Computed values

| Formula | Case | Functional | Remark | Φ_(surface+adsorbate) [eV] |
|---|---|---|---|---|
| pristine Cu(100) | reacted N2O (split into N2 (on Cu) and O (on Cu)), adsorbed at a surface density of 0.99 × 10¹⁴ per cm² | r²SCAN on r²SCAN+rVV10 geometries | other products may be lower | 4.54 |
| bare NiSi(010), in the setting Pnma, whose b is the shortest axis | intact adsorbed SiH2(NEt2)2, coverage 0.44 per nm² | r²SCAN on r²SCAN+rVV10 geometries | the thin slab distorts; the surface is metastable, as it has a lower form | 3.88 |